| formula | space group | case | method | remark | result |
|---|---|---|---|---|---|
| CuAlTeS | I212121, No. 24 | holes | r2SCAN + spin-orbit coupling | The undoped crystal's own electrons and holes change the coefficient by 10 μV/K or more up to 10¹⁸ per cm³ at 900 K, and the second set's often at heavier doping and lower temperature too. Those values hang on the gap, and on giving electrons and holes the same relaxation time. r2SCAN usually makes a gap too narrow. HSE06 gives these bands a gap of 1.65 eV | S at carrier concentration 1e+18 cm⁻³ and T = 300 K 483 μV/K; S at carrier concentration 1e+19 cm⁻³ and T = 300 K 302 μV/K; S at carrier concentration 1e+20 cm⁻³ and T = 300 K 199 μV/K; S at carrier concentration 1e+21 cm⁻³ and T = 300 K 114 μV/K |
| MgZnO2 | R-3m, No. 166 | conduction electrons | r2SCAN + spin-orbit coupling | - | S at carrier concentration 1e+18 cm⁻³ and T = 300 K -339 μV/K; S at carrier concentration 1e+19 cm⁻³ and T = 300 K -157 μV/K; S at carrier concentration 1e+20 cm⁻³ and T = 300 K -43 μV/K |
| NiSi64 | P-43m, No. 215 | holes | r2SCAN + spin-orbit coupling | The undoped crystal's own electrons and holes change the coefficient by 10 μV/K or more up to 10¹⁸ per cm³ at 600 K and up to 10¹⁹ at 900 K, and the second set's often at heavier doping and lower temperature too. Those values, of which some even have their sign reversed, hang on the gap, and on giving electrons and holes the same relaxation time. HSE06 gives these bands a gap of 0.98 eV | S at carrier concentration 1e+18 cm⁻³ and T = 300 K 588 μV/K; S at carrier concentration 1e+19 cm⁻³ and T = 300 K 390 μV/K; S at carrier concentration 1e+20 cm⁻³ and T = 300 K 196 μV/K; S at carrier concentration 1e+21 cm⁻³ and T = 300 K 1 μV/K |
| RbBiF6 | R-3 | electrons | HSE06 + spin-orbit coupling | - | S at carrier concentration 1e+18 cm⁻³ and T = 300 K -509 μV/K; S at carrier concentration 1e+19 cm⁻³ and T = 300 K -313 μV/K; S at carrier concentration 1e+20 cm⁻³ and T = 300 K -136 μV/K; S at carrier concentration 1e+21 cm⁻³ and T = 300 K -35 μV/K |
| Be4TeO7 | F-43m, No. 216 | holes | HSE06 + spin-orbit coupling | - | S at carrier concentration 1e+18 cm⁻³ and T = 300 K 731 μV/K; S at carrier concentration 1e+19 cm⁻³ and T = 300 K 533 μV/K; S at carrier concentration 1e+20 cm⁻³ and T = 300 K 338 μV/K; S at carrier concentration 1e+21 cm⁻³ and T = 300 K 159 μV/K |
| Sr4ZnRe2O12 | R-3m, No. 166 | conduction electrons | r2SCAN + spin-orbit coupling | - | S at carrier concentration 1e+18 cm⁻³ and T = 300 K -734 μV/K; S at carrier concentration 1e+19 cm⁻³ and T = 300 K -536 μV/K; S at carrier concentration 1e+20 cm⁻³ and T = 300 K -338 μV/K; S at carrier concentration 1e+21 cm⁻³ and T = 300 K -145 μV/K |
| AgCuZnSnTe4 | I-4, No. 82 | holes | r2SCAN + spin-orbit coupling | The undoped crystal's own electrons and holes change the coefficient by 10 μV/K or more up to 10²⁰ per cm³ at 300 K, up to 10²⁰ at 600 K and up to 10²⁰ at 900 K, and the second set's often at heavier doping and lower temperature too. Those values, of which some even have their sign reversed, hang on the overlap, and on giving electrons and holes the same relaxation time. r2SCAN can close a real gap. HSE06 gives these bands a gap of 0.24 eV | S at carrier concentration 1e+18 cm⁻³ and T = 300 K -16 μV/K; S at carrier concentration 1e+19 cm⁻³ and T = 300 K -9 μV/K; S at carrier concentration 1e+20 cm⁻³ and T = 300 K 48 μV/K; S at carrier concentration 1e+21 cm⁻³ and T = 300 K 33 μV/K |
| Cu2O | Fd-3m | electrons | HSE06 + spin-orbit coupling | - | S at carrier concentration 1e+18 cm⁻³ and T = 300 K -493 μV/K; S at carrier concentration 1e+19 cm⁻³ and T = 300 K -297 μV/K; S at carrier concentration 1e+20 cm⁻³ and T = 300 K -123 μV/K; S at carrier concentration 1e+21 cm⁻³ and T = 300 K -30 μV/K |
| chalcopyrite CdSiAs2 | - | conduction electrons | HSE06 + spin-orbit coupling | - | S at carrier concentration 1e+18 cm⁻³ and T = 300 K -191 μV/K; S at carrier concentration 1e+19 cm⁻³ and T = 300 K -61 μV/K; S at carrier concentration 1e+20 cm⁻³ and T = 300 K -56 μV/K |
| cubic perovskite CaTiO3 | - | holes | HSE06 + spin-orbit coupling | - | S at carrier concentration 1e+18 cm⁻³ and T = 300 K 704 μV/K; S at carrier concentration 1e+19 cm⁻³ and T = 300 K 506 μV/K; S at carrier concentration 1e+20 cm⁻³ and T = 300 K 311 μV/K; S at carrier concentration 1e+21 cm⁻³ and T = 300 K 139 μV/K |
| alpha'-Sr2SiO4 | - | conduction electrons | HSE06 + spin-orbit coupling | - | S at carrier concentration 1e+18 cm⁻³ and T = 300 K -385 μV/K; S at carrier concentration 1e+19 cm⁻³ and T = 300 K -196 μV/K; S at carrier concentration 1e+20 cm⁻³ and T = 300 K -60 μV/K |
| Rb4OBr2 | I4/mmm | holes | r2SCAN + spin-orbit coupling | The undoped crystal's own electrons and holes change the coefficient by 10 μV/K or more up to 10¹⁹ per cm³ at 900 K, and the second set's often at heavier doping and lower temperature too. Those values hang on the gap, and on giving electrons and holes the same relaxation time. r2SCAN usually makes a gap too narrow. HSE06 gives these bands a gap of 1.71 eV | S at carrier concentration 1e+18 cm⁻³ and T = 300 K 698 μV/K; S at carrier concentration 1e+19 cm⁻³ and T = 300 K 500 μV/K; S at carrier concentration 1e+20 cm⁻³ and T = 300 K 302 μV/K; S at carrier concentration 1e+21 cm⁻³ and T = 300 K 116 μV/K |
| KYTe2 | R-3m | holes | r2SCAN + spin-orbit coupling | - | S at carrier concentration 1e+18 cm⁻³ and T = 300 K 400 μV/K; S at carrier concentration 1e+19 cm⁻³ and T = 300 K 212 μV/K; S at carrier concentration 1e+20 cm⁻³ and T = 300 K 77 μV/K; S at carrier concentration 1e+21 cm⁻³ and T = 300 K 25 μV/K |
| K2Li(NH2)3 | P42/m | holes | HSE06 + spin-orbit coupling | The holes are so heavy that they may hop rather than move in bands, which the calculation assumes | S at carrier concentration 1e+18 cm⁻³ and T = 300 K 771 μV/K; S at carrier concentration 1e+19 cm⁻³ and T = 300 K 572 μV/K; S at carrier concentration 1e+20 cm⁻³ and T = 300 K 374 μV/K; S at carrier concentration 1e+21 cm⁻³ and T = 300 K 177 μV/K |
| BaCaAs2O7 | P-1, No. 2 | holes | HSE06 + spin-orbit coupling | The holes are so heavy that they may hop rather than move in bands, which the calculation assumes | S at carrier concentration 1e+18 cm⁻³ and T = 300 K 747 μV/K; S at carrier concentration 1e+19 cm⁻³ and T = 300 K 549 μV/K; S at carrier concentration 1e+20 cm⁻³ and T = 300 K 351 μV/K; S at carrier concentration 1e+21 cm⁻³ and T = 300 K 157 μV/K |
| Y2OS2 | P21/c, No. 14 | holes | r2SCAN + spin-orbit coupling | - | S at carrier concentration 1e+18 cm⁻³ and T = 300 K 542 μV/K; S at carrier concentration 1e+19 cm⁻³ and T = 300 K 347 μV/K; S at carrier concentration 1e+20 cm⁻³ and T = 300 K 174 μV/K; S at carrier concentration 1e+21 cm⁻³ and T = 300 K 61 μV/K |
| Ba2HfSe2S2 | I4/mmm, No. 139 | holes | r2SCAN + spin-orbit coupling | The undoped crystal's own electrons and holes change the coefficient by 10 μV/K or more up to 10¹⁹ per cm³ at 900 K, and the second set's often at heavier doping and lower temperature too. Those values hang on the gap, and on giving electrons and holes the same relaxation time. r2SCAN usually makes a gap too narrow. HSE06 gives these bands a gap of 1.27 eV | S at carrier concentration 1e+18 cm⁻³ and T = 300 K 492 μV/K; S at carrier concentration 1e+19 cm⁻³ and T = 300 K 302 μV/K; S at carrier concentration 1e+20 cm⁻³ and T = 300 K 162 μV/K; S at carrier concentration 1e+21 cm⁻³ and T = 300 K 75 μV/K |
| tellurite (TeO2) | - | holes | r2SCAN + spin-orbit coupling | - | S at carrier concentration 1e+18 cm⁻³ and T = 300 K 527 μV/K; S at carrier concentration 1e+19 cm⁻³ and T = 300 K 332 μV/K; S at carrier concentration 1e+20 cm⁻³ and T = 300 K 166 μV/K; S at carrier concentration 1e+21 cm⁻³ and T = 300 K 80 μV/K |
| Sb2OSe2 | C2/m, No. 12 | conduction electrons | r2SCAN + spin-orbit coupling | The undoped crystal's own electrons and holes change the coefficient by 10 μV/K or more up to 10¹⁸ per cm³ at 900 K, and the second set's often at heavier doping and lower temperature too. Those values hang on the gap, and on giving electrons and holes the same relaxation time. r2SCAN usually makes a gap too narrow. HSE06 gives these bands a gap of 1.35 eV | S at carrier concentration 1e+18 cm⁻³ and T = 300 K -528 μV/K; S at carrier concentration 1e+19 cm⁻³ and T = 300 K -334 μV/K; S at carrier concentration 1e+20 cm⁻³ and T = 300 K -159 μV/K; S at carrier concentration 1e+21 cm⁻³ and T = 300 K -15 μV/K |
| Na3Rh(NO2)6 | R-3m, No. 166 | holes | r2SCAN + spin-orbit coupling | - | S at carrier concentration 1e+18 cm⁻³ and T = 300 K 742 μV/K; S at carrier concentration 1e+19 cm⁻³ and T = 300 K 544 μV/K; S at carrier concentration 1e+20 cm⁻³ and T = 300 K 346 μV/K; S at carrier concentration 1e+21 cm⁻³ and T = 300 K 149 μV/K |
| ScSbO4 | Cmmm, No. 65 | holes | r2SCAN + spin-orbit coupling | - | S at carrier concentration 1e+18 cm⁻³ and T = 300 K 564 μV/K; S at carrier concentration 1e+19 cm⁻³ and T = 300 K 367 μV/K; S at carrier concentration 1e+20 cm⁻³ and T = 300 K 181 μV/K; S at carrier concentration 1e+21 cm⁻³ and T = 300 K 54 μV/K |
| CaCrO4 | Cmcm, No. 63 | holes | HSE06 + spin-orbit coupling | - | S at carrier concentration 1e+18 cm⁻³ and T = 300 K 694 μV/K; S at carrier concentration 1e+19 cm⁻³ and T = 300 K 496 μV/K; S at carrier concentration 1e+20 cm⁻³ and T = 300 K 298 μV/K; S at carrier concentration 1e+21 cm⁻³ and T = 300 K 114 μV/K |
| MgZnS2 | R3m | holes | r2SCAN + spin-orbit coupling | - | S at carrier concentration 1e+18 cm⁻³ and T = 300 K 607 μV/K; S at carrier concentration 1e+19 cm⁻³ and T = 300 K 410 μV/K; S at carrier concentration 1e+20 cm⁻³ and T = 300 K 227 μV/K; S at carrier concentration 1e+21 cm⁻³ and T = 300 K 91 μV/K |
| Al2SeO6 | Pnnm | holes | HSE06 + spin-orbit coupling | - | S at carrier concentration 1e+18 cm⁻³ and T = 300 K 579 μV/K; S at carrier concentration 1e+19 cm⁻³ and T = 300 K 382 μV/K; S at carrier concentration 1e+20 cm⁻³ and T = 300 K 193 μV/K; S at carrier concentration 1e+21 cm⁻³ and T = 300 K 58 μV/K |